| Formula | Space group | Case | Theory | Remark | WF [eV] | expt. |
|---|---|---|---|---|---|---|
| MoWSi4 | P4/nmm | (100) surface, 6.4 Å film | GGA-PBE | - | 4.79 | - |
| SnTiSe4 | - | In substituting for Sn in a sheet, 16.7% In | LDA | - | 6.06 | - |
| orthorhombic GeSi4C | Imm2 | (010)-oriented surface, 3.6 Å thick film | GGA-PBE | - | 4.75 | - |
| monoclinic IrCu5 | C2/m | (100)-oriented surface, 12.5 Å thick film | GGA-PBE | - | 5.07 | - |
| BiSbTe3 | - | neutral tellurium-on-bismuth antisite (Te_Bi) in a sheet, simulation box of 20 atoms | PBE+D3(BJ) | - | 4.76 | - |
| C54 TiGe2 | Fddd | (010) surface, 6.4 Å film | optB88-vdW | - | 4.78 | - |
| tetragonal In | I4/mmm | (001)-oriented surface, 9.1 Å thick film | PW91 | - | 3.92 | In (I4/mmm): work function = 4.09 eV (polycrystal, photoelectric effect) |
| WSe2 | - | bismuth on the selenium site (Bi_Se) in a sheet, +1% in-plane biaxial strain, 1 in 24 substituted | GGA-PBE | doubtful | 4.96 | - |
| orthorhombic Ta2NbSi6 | C222 | (001)-oriented surface, 6.6 Å thick film | GGA-PBEsol | - | 4.15 | - |
| tetragonal RuO2 | P42/mnm | (100)-oriented surface, 4.5 Å thick film | GGA-PBEsol | - | 5.43 | RuO2 (tetragonal, P42/mnm): work function = 5.2 eV |
| Sb2SeTe2 | - | As substituting for Se (6-fold site) in a sheet, 1 in 4 | GGA-PBEsol | doubtful | 5.03 | - |
| Te-I | - | (10-11)-oriented surface, 5.3 Å thick film | LDA | - | 4.79 | Te (A8, P3121): work function = 4.76 eV (photoelectric) |
| monoclinic WMo2AlN4 | Cm | (010)-oriented surface, 4.6 Å thick film | GGA-PBE | - | 3.61 | - |
| TiGeSb | - | (100)-oriented slab, about 7 Å thick, with lutetium in place of the outermost antimony | GGA-PBEsol | - | 3.36 | - |
| TiSnS2Se2 | - | atomically thin sheet | GGA-PBEsol | doubtful | 5.64 | - |
| cubic VFe | Pm-3m | (110)-oriented surface, 12.0 Å thick film | r2SCAN+rVV10 | doubtful | 4.56 | - |